Co6FeMo [P4/mmm, No. 123]; r2SCAN; average volume per atom: 11.2 Å³/atom
Pt5Pd4Mo [P4/mmm, No. 123]; r2SCAN; average volume per atom: 15.1 Å³/atom